## AcBr2I (space group Cmcm), +3% uniaxial strain along [010], other dimensions held
PBE0 results
computed direct gap Eg,dir: 4.660 eV

## NiGe (space group P4/nmm), -1.5% biaxial strain in the (110) plane
PET-MAD-S 1.6 (machine-learned potential) results
E_strain: 6.072 meV/atom
mean in-plane stress (negative in compression): -5.143 GPa